Calculations on zinc-blende aluminum phosphide (+1% biaxial strain in the (001) plane) with GFN1-xTB (tight binding) yield an E(ε) − E(0) of 1.328 meV/atom and a mean in-plane stress σ$_{∥}$ (positive = tensile) of 0.956 GPa.
With GFN1-xTB (tight binding), we obtain for osbornite (titanium nitride) (-3.6% uniaxial strain along [110], other dimensions held) an E(ε) − E(0) of 13.95 meV/atom and a uniaxial stress σ (positive in tension) of -15.19 GPa.
Calculations on zinc-blende InP (F-43m) (+1.5% biaxial strain in the (111) plane, other dimensions held) with PBEsol yield an E(ε) − E(0) of 5.204 meV/atom and a mean in-plane stress σ$_{∥}$ (positive = tensile) of 2.245 GPa.
Calculations on wurtzite zinc oxide (+0.8% biaxial strain in the (0001) plane) with PET-MAD-S 1.6 (machine-learned potential) yield an E(ε) − E(0) of 1.044 meV/atom and a mean in-plane stress σ$_{∥}$ (positive = tensile) of 1.762 GPa.
Calculations on β-lithium aluminide (No. 227) (+1% biaxial strain in the (001) plane) with PET-OMat-S (machine-learned potential) yield an E(ε) − E(0) of 0.592 meV/atom and a mean in-plane stress σ$_{∥}$ (positive = tensile) of 0.622 GPa.
With WC, we obtain for Mo (molybdenum) (No. 229) (+4.5% shear strain between [001] and [110]) (remark: doubtful) an E(ε) − E(0) of 11.30 meV/atom.
Calculations on Ruddlesden-Popper strontium orthotitanate (-2% biaxial strain in the (001) plane) with PET-MAD-S 1.6 (machine-learned potential) yield an E(ε) − E(0) of 10.02 meV/atom and a mean in-plane stress σ$_{∥}$ (positive = tensile) of -6.177 GPa.
Calculations on ordered Ga$_{0.5}$Al$_{0.5}$P (No. 156) (+2% uniaxial strain along [0001]) with PET-OMat-S (machine-learned potential) yield an E(ε) − E(0) of 4.030 meV/atom and a uniaxial stress σ (positive in tension) of 3.099 GPa.
Calculations on ordered Si$_{0.5}$Ge$_{0.25}$Sn$_{0.25}$ (No. 25) (+2.25% biaxial strain in the (001) plane) with PET-OMAD-S (machine-learned potential) yield an E(ε) − E(0) of 7.287 meV/atom and a mean in-plane stress σ$_{∥}$ (positive = tensile) of 2.138 GPa.
Calculations on B1 calcium oxide (-1.5% uniaxial strain along [001]) with PBEsol yield an E(ε) − E(0) of 2.107 meV/atom and a uniaxial stress σ (positive in tension) of -3.359 GPa.
Calculations on ordered Mg$_{0.5}$Zn$_{0.5}$O (No. 115) (+1.6% biaxial strain in the (100) plane, other dimensions held) with PET-OMat-S+D3(BJ) (machine-learned potential) yield an E(ε) − E(0) of 5.453 meV/atom and a mean in-plane stress σ$_{∥}$ (positive = tensile) of 4.392 GPa.
Calculations on wurtzite boron nitride (+1% biaxial strain in the (10-10) plane) with non-SCC DFTB (tight binding) yield an E(ε) − E(0) of 2.768 meV/atom and a mean in-plane stress σ$_{∥}$ (positive = tensile) of 6.785 GPa.